Computed values

* Cl diffusion in bulk Cu: RPBE (remark: the same calculation in r2SCAN missed its lab check) Cl_Cu–V_Cu pair migration barrier 1.01 eV